Simulation summary

At the harmonic transition-state theory on optB88-vdW//rev-vdW-DF2 level, Al(C2H5)3Cl* + NiCl* -> Al(C2H5)2Cl* + Ni(C2H5)Cl* on Al-terminated NiAl (100) (remark: the same calculation in rev-vdW-DF2 missed its lab check on barriers; the saddle is only one stage's, and another may be higher; DFT didn't follow the whole path) shows a log10 of the forward rate constant in site⁻¹ s⁻¹ at 200 °C and unit coverages of 5.9, a log10 of the forward rate constant in site⁻¹ s⁻¹ at 300 °C and unit coverages of 7.0, a log10 of the forward rate constant in site⁻¹ s⁻¹ at 400 °C and unit coverages of 7.8 and a log10 k_b (s⁻¹ per site, unit coverages) at 300 °C of 1.6.

At the r2SCAN level, P_C–V_Si in 4H-silicon carbide [P63mc] (4H polytype, charge -3, on the Si site with 4 C at 1.88 to 1.89 Å and the C site with 4 Si at 1.89 Å, atom: Si with 3 C at 1.88 to 1.91 Å and 1 P at 2.18 Å, 2.2 Å from the defect) shows a ground-state q_Bader(Si) of 2.53 e and a change in Si Bader charge relative to the perfect crystal of -0.20 e.

At the r2SCAN ΔSCF on r2SCAN+rVV10 geometries level, an O atom (bonded to O, and to W of the surface) of intact adsorbed O2 on adsorbate-free W(110) (adsorbate coverage of 0.88 per nm²) (remark: its lab check passed, but had no case like this; at best metastable, as a reacted form is lower) shows an O 1s BE (vs. E_F, one-point calibration to experiment) of 532.43 eV.

According to HISS, Ga_In–V_In in bixbyite indium(III) oxide [Ia-3] (first In site 6-coordinate by O, mean 2.19 Å, second In site 6-coordinate by O, mean 2.19 Å, spin-only moments 0 μB (charge -1) and 1 μB (charge -2), charge -1 in a higher-lying local minimum) (remark: one charge is never the lowest (negative U); this method missed its lab check) has a double acceptor level (-2/-1) above E_v of 2.75 eV and a double acceptor level (-2/-1) below E_c of 0.80 eV.

According to r2SCAN, an O atom (bonded to 3 Ga; 2.51 Å from the defect) at an O vacancy holding two H (charge +2; as one H on metal and a hydroxyl; the missing O was bonded to 1 In and 2 Ga; nearest metals Ga at 1.8 Å, Ga at 1.9 Å, In at 2.3 Å, Ga at 3.1 Å and Ga at 3.3 Å) in amorphous indium-gallium oxide (1:5 In:Ga) (remark: not checked against measurements; a learned potential made the glass; without the cell's charged background, about 0.2 eV higher per unit of positive charge; with the core hole its sign may differ) has an initial-state O 1s core-level binding energy shift relative to the O average in the defect-free film of 0.43 eV and a defect-induced initial-state shift in the O 1s binding energy of the same atom of 0.47 eV.

At the harmonic transition-state theory on optB88-vdW//rev-vdW-DF2 level, the elementary step CH3N(C)CH2C(CH3)O* + * → CH3N(C)CH2C(CH2)O* + H* on Ni(111) (remark: the same calculation in rev-vdW-DF2 missed its lab check on barriers) shows a log10 of the rate constant of the forward reaction in s⁻¹ at 200 °C of 8.0, a log10 of the rate constant of the forward reaction in s⁻¹ at 300 °C of 8.9, a log10 of the rate constant of the forward reaction in s⁻¹ at 400 °C of 9.5 and a log10 k_b (s⁻¹ per site, unit coverages) at 300 °C of 5.6.

At the r2SCAN level, Zr on Si's site next to a vacancy of Si in alpha-quartz SiO2 [P3221] (net spin 1 μB at charge -1 and 0 μB at charge -2) (remark: the same atoms are lower as another defect; it has rearranged away from the named sites; such values missed their lab check) shows a structural relaxation energy of the q = -1 state from the atomic positions of the q = -2 state of 1.36 eV, a Huang-Rhys parameter for charge state -1, from the relaxed geometry of charge state -2 of 38, an effective harmonic phonon energy of the q = -1 potential energy curve in the -1/-2 configuration coordinate diagram of 29 meV, a structural relaxation energy of the q = -2 state from the atomic positions of the q = -1 state of 1.67 eV, a Huang-Rhys parameter for charge state -2, from the relaxed geometry of charge state -1 of 42 and an effective harmonic phonon energy of the q = -2 potential energy curve in the -1/-2 configuration coordinate diagram of 34 meV.

According to rev-vdW-DF2, atomic I adsorbed on Co/Si-terminated CoSi(100) precovered with 3.2 Me-amd per nm² (1.56 nm² cell, Me-amd: N,N'-dimethylacetamidinate) (remark: the layer has a lower arrangement that the search missed) has a net Bader charge of the adsorbate of -0.44 e, an adsorbate-induced work function change of 0.35 eV and a maximum harmonic vibrational wavenumber of the adsorbate of 95 1/cm.

At the RPBE//rev-vdW-DF2 level, the reaction Sc(Me-amd)2* + H* → Sc(Me-amd)* + HMe-amd* on Sc/Si-terminated ScSi(010) (axes c < a < b) (HMe-amd: N,N'-dimethylacetamidine, Me-amd: N,N'-dimethylacetamidinate) (remark: this method puts whole depositions too far uphill) shows a reaction energy relative to isolated adsorbed species, without coadsorbate interactions of 2.18 eV.

At the PBEsol on HSE06 geometries level, Ca_Al–Hf_Al in corundum (aluminum oxide) (charge +2, spin 1, about C1 symmetry, nucleus: Al with 6 O at 1.79 to 2.16 Å, 5.86 Å from the atom with the most spin) shows a quadrupole coupling constant C_Q(²⁷Al) of -7.09 MHz and a spin density integrated over the atom's Voronoi cell of -0.002 electrons.

According to optB88-vdW//rev-vdW-DF2, the reaction MoO2F2(g) + 3 CH3OH(g) → Mo(s) + 3 HCHO(g) + 2 H2O(g) + 2 HF(g) (remark: this method missed its lab check, putting depositions too far uphill) has a reaction energy (electronic) of 4.12 eV, a reaction free energy at 200 °C with each gas at 1 bar of 1.88 eV, a reaction free energy at 300 °C with each gas at 1 bar of 1.48 eV and a reaction free energy at 400 °C with each gas at 1 bar of 1.08 eV.

According to harmonic transition-state theory on optB88-vdW//rev-vdW-DF2, Ru(CH2CHCH2)2* + O* → Ru(CH2CHCH2)(CH2CHCH)* + OH* on Ru(0001) (remark: the same calculation in rev-vdW-DF2 missed its lab check on barriers; a lower path, on which other bonds change too, may exist; the barrier may be far too high, as the path may not begin at the reactant's lowest pose) has a log10 of the forward rate constant in site⁻¹ s⁻¹ at 300 °C and unit coverages of -0.3, a log10 of the forward rate constant in site⁻¹ s⁻¹ at 400 °C and unit coverages of 1.7 and a log10 k_b (s⁻¹ per site, unit coverages) at 300 °C of 0.5.

At the LAK on r2SCAN geometries level, an O atom (bonded to 1 Ga and 2 Zn at 1.89 to 1.95 Å) in amorphous InGaZnO_x (In/Ga/Zn molar ratio 5/1/3) (defect-free, melt-quenched sample 6) (remark: such values missed their lab check; a learned potential made the glass) shows a C_Q(¹⁷O) of 3.87 MHz.

According to transition-state theory with Eckart tunneling on ωB97M-V//ωB97X-D3(BJ), Pt(CH3)2(cod) + Si2Cl6 → Pt(SiCl3)(CH3)(cod) + SiCl3CH3 in the gas phase (cod = 1,5-cyclooctadiene) (cod: 1,5-cyclooctadiene) (remark: not checked against measurements; part of the path wasn't followed, so the barrier may be higher) has a log10 rate constant (cm3 molecule-1 s-1, 100 °C, high-P limit) of -34.6, a log10 rate constant (cm3 molecule-1 s-1, 200 °C, high-P limit) of -30.8, a log10 rate constant (cm3 molecule-1 s-1, 300 °C, high-P limit) of -28.3 and a log10 rate constant (cm3 molecule-1 s-1, 400 °C, high-P limit) of -26.6.

At the r2SCAN level, an H atom (of a hydroxyl; nearest O at 0.976 and 1.74 Å; its O has Zn at 1.94 Å (which has 4 O), Zn at 1.95 Å (3 O)) at interstitial H (charge -1; as a hydroxyl; nearest metals Zn at 2.5 Å, Zn at 2.6 Å, Ga at 2.6 Å, Zn at 2.7 Å and Zn at 3.0 Å) in amorphous In-Ga-Zn oxide (In:Ga:Zn = 5:1:6) (remark: such values missed their lab check, which had only other elements; a learned potential made the glass; it may ionize in a larger cell; metals trap two of the electrons, and in HSE06 such forms are almost never as stable as charge +1; includes a lasting rearrangement of the glass) shows a C_Q (e²qQ/h) of ²H of 0.251 MHz and an asymmetry η_Q of the quadrupole coupling tensor of 0.03.

At the r2SCAN+rVV10 on rescaled r2SCAN geometries level, S_i in niobium trialuminide (NbAl3) [I4/mmm] (S2 partial pressure of 1 bar, provided no compound precipitates) (remark: not checked against measurements) shows a common logarithm of the equilibrium S-to-host atom ratio in solid solution at 100 °C of -47.8, a common logarithm of the equilibrium S-to-host atom ratio in solid solution at 400 °C of -28.8 and a common logarithm of the equilibrium S-to-host atom ratio in solid solution at 800 °C of -20.0.

According to PBEsol ΔSCF on r2SCAN geometries, an O atom (bonded to 4 Hf at 2.09 to 2.48 Å; 2.5 Å from the defect's centre; 4.2 Å into the monoclinic HfO2(010) from the electrode's outer plane) at an O vacancy (4.4 Å into the monoclinic HfO2(010) from the electrode's outer plane) in a stack of (010)-oriented monoclinic HfO2 between two (001)-oriented TiN electrodes (remark: atoms' shifts narrowly missed their lab check; one small model of the interface; the stack has a lower, rebuilt form; the shift's zero is unsure by a few tenths of an eV) has a ΔE_B(O 1s) with respect to the mean E_B 3 to 5.5 Å from the metal in monoclinic HfO2(010) without the defect of 0.28 eV, an initial-state component of the O 1s CLS vs. the mean line in pristine m-HfO2(010) at 3–5.5 Å from the metal of 0.43 eV and a final-state (screening) component of the O 1s binding-energy shift with respect to the mean peak position 3–5.5 Å from the metal in monoclinic HfO2(010) without the defect of -0.15 eV.

At the RPBE//rev-vdW-DF2 level, the reaction SiH3Cl* → SiH2Cl* + H* on Si-terminated NiSi2(111) precovered with 15.6 Ni per nm² (1.15 nm² cell) (remark: it binds differently on the clean surface) shows a ΔE_TS relative to the clean surface (gas-phase reference for both) of -1.51 eV.

At the HSE06 on r2SCAN+rVV10 geometries level, Al0.75Sc0.25N (wurtzite), Mg content 8.33% and Zr content 8.33% of cation sites (0 GPa, one Al28Sc12Zr4Mg4N48 quasirandom supercell, spatially uniform +P to −P switching through P6_3/mmc) (remark: not checked against measurements) shows a ΔE_sw (switching barrier) of 51.9 meV per formula unit.

At the r2SCAN level, O interstitial in amorphous In-Ga-O (In:Ga = 3:1) (at a site where it rests at charge 0 as a peroxide ion, with O bonded to In at 2.16 Å, In at 2.25 Å, In at 2.45 Å, and O bonded to Ga at 2.01 Å, In at 2.10 Å) (remark: a learned potential made the glass; not checked against measurements, and a related check on crystals missed; one site in one model) shows a transition level (-2/0) above E_v of 0.74 eV.

At the LAK on r2SCAN geometries level, an O atom (bonded to 2 In and 1 Ga; 2.72 Å from the defect) at an O vacancy holding one H (charge -1; as H on metal; the missing O was bonded to 2 In and 2 Ga; nearest metals In at 1.9 Å, Ga at 1.9 Å, Ga at 2.1 Å, In at 2.6 Å and Ga at 3.5 Å) in amorphous indium-gallium oxide (2:1 In:Ga) (remark: such values missed their lab check; a learned potential made the glass; metals trap two of the electrons, and in HSE06 such forms are almost never as stable as charge +1) shows a C_Q(¹⁷O) of 5.10 MHz.

At the HSE06 level, monoclinic-phase HfO2 (P21/c) with 1.56% of anion sites occupied by Se (relaxed lattice, Hf32O63Se simulation cell) (remark: not checked against measurements) shows a theoretical E_gap (counting any defect levels) of 4.33 eV.

According to r2SCAN, GaAs:Ca (F-43m, [Ca] = 1.4×10²¹ cm⁻³, 6.25% of the Ga sublattice) (neutral dopants arranged periodically, fixed undoped r2SCAN cell, without spin-orbit interaction) (remark: not checked against measurements) has a ΔE of the lowest split CBM level (doped minus undoped) of -2.532 eV, a fraction of conduction-band-edge spectral weight in the lowest of the split levels of 7 %, a dopant-induced shift of the second-lowest CBM sublevel of 0.139 eV and a spectral weight of the second-lowest level of the split conduction band edge of 84 %.

At the r2SCAN level, an O atom (bonded to 1 In and 3 Zn; 3.30 Å from the defect) at interstitial H (charge -1; as a hydroxyl; nearest metals In at 2.6 Å, Zn at 2.7 Å, In at 2.7 Å, Zn at 2.9 Å and Zn at 2.9 Å) in amorphous indium-zinc oxide (1:3 In:Zn) (remark: such values missed their lab check; a learned potential made the glass; it may ionize in a larger cell; metals trap two of the electrons, and in HSE06 such forms are almost never as stable as charge +1; includes a lasting rearrangement of the glass) shows a C_Q(¹⁷O) of 3.50 MHz and an asymmetry η_Q of the quadrupole coupling tensor of 0.30.

At the r2SCAN+rVV10 level, the reaction O-H* + AlMe2(OiPr) → O-AlMe(OiPr)* + CH4 (first ligand exchange) on Ge(100)-(2×1) with each dimer carrying OH on one atom and H on the other, OH always on the same side of the row (1.28 nm² surface cell) (remark: this method missed its lab check on barriers) shows a forward reaction barrier from the adsorbed state of 0.94 eV, a transition state energy with respect to the isolated reactants of -1.00 eV and a ΔE‡_rev (adsorbed products) of 1.28 eV.

At the r2SCAN+rVV10 level, a shorted capacitor of polar (Pca21) ZrO2 (001) between Pt(110) electrodes (8 cation planes thick, fcc Pt strained to fit the film, abrupt single-domain model, polarization counted from cubic fluorite, polarized from bottom to top, with one O moved from the film's outermost layer into the electrode at the top interface, one per 80 Å², neutral cell, planes counted from the interface that the polarization points away from) (remark: not checked against measurements; the electrode is strained by up to 5.3%; an electrode reconstructed; the defect may be spread over several sites) shows an energy shift of the bands in cation layer 1 upon defect formation (E_F set to zero) of 0.01 eV, an energy shift of the bands in cation layer 2 upon defect formation (E_F set to zero) of 0.01 eV, an energy shift of the bands in cation layer 3 upon defect formation (E_F set to zero) of 0.01 eV, an energy shift of the bands in cation layer 4 upon defect formation (E_F set to zero) of 0.01 eV, an energy shift of the bands in cation layer 5 upon defect formation (E_F set to zero) of 0.01 eV and an energy shift of the bands in cation layer 6 upon defect formation (E_F set to zero) of -0.01 eV.

According to harmonic transition-state theory on r2SCAN+rVV10//rev-vdW-DF2, the reaction HCOOH* → HCOO* + H* on Ir(211) precovered with 1.6 (EtCp) per nm² (1.82 nm² cell) (remark: the same calculation in rev-vdW-DF2 missed its lab check on clean surfaces' barriers) has a log10 of the rate constant of the forward reaction in s⁻¹ at 200 °C of 13.0, a log10 of the rate constant of the forward reaction in s⁻¹ at 300 °C of 13.0, a log10 of the rate constant of the forward reaction in s⁻¹ at 400 °C of 13.1 and a log10 k_b (s⁻¹ per site, unit coverages) at 300 °C of 0.8.

According to rev-vdW-DF2, the CH2CCH* fragmentation step giving CH2* + CHC* on a HfN(100) slab with an Hf/N mixed termination (remark: not checked against measurements) has a reaction energy relative to isolated adsorbed species, without coadsorbate interactions of 0.93 eV.

At the ωB97M-V/SMD//B3LYP-D4 level, the aqueous cleavage of the In-As bond of In(OH)2(H2O)-AsH2 (a cluster model of InAs) by acid hydrolysis with H3O⁺ (3 further explicit waters, etchant at 1 mol/L, hydrolysis) (remark: this method missed its lab check; the metal has fewer neighbors than in many solids, so may react far more easily than its film; the metal may hold too few waters; ωB97M-V's barriers on metals are below measured ones) shows a log₁₀(k_TST/s⁻¹) per bond (25 °C, [etchant] = 1 M) of -4.8.

According to RPBE, interstitial H at the coincidence interface of Al-terminated θ-CuAl2(001) with Ti(0001) (interfacial solute density of one atom per 1.08 nm², 3:15 surface cells in coincidence at 15°, titanium layer strained by 0.1% and -3.6%) (remark: the same calculation in r2SCAN missed its lab check; an idealized interface, with no sites tried inside the Ti; the partner has distorted; the interface was relaxed in a higher electronic state; the conductor would break within itself first; the fracture surfaces are metastable) has a change in Griffith work of interfacial separation per solute atom (Rice-Wang, negative if embrittling), solute on the titanium fracture surface of -0.51 eV.

At the r2SCAN+rVV10 on rescaled PBEsol geometries level, the (7 11 9) face of titanium nitride (TiN) [Fm-3m] (stepped surface vicinal to N-ended (111), unreconstructed, first excited edge termination in PBEsol at mid-range μ, 2-fold coordinated N as least-coordinated atom, stoichiometric edge) (remark: not checked against measurements; a single point with large forces left, so relaxing it would change the energy; may include a rearrangement that the flat terrace's cell can't make) shows a surface energy σ (chemical potentials midway between the pure elements' limits) of 3.73 J m⁻².

According to DD-PBE0 on HSE06 geometries, Ni on Zn's site in wurtzite ZnO [P63mc] (charge 0, spin 1, about Cs symmetry, nucleus: O with 1 Ni at 1.97 Å and 3 Zn at 1.97 to 1.98 Å, 1.97 Å from the atom with the most spin) has an isotropic ¹⁷O HFCC of -18.9 MHz, a uniaxial hyperfine constant b of the oxygen-17 nucleus (A∥ = a + 2b) of -5.13 MHz, an electric quadrupole interaction constant eQV_zz/h of O-17 of -0.33 MHz and a spin density integrated over the atom's Voronoi cell of 0.055 electrons.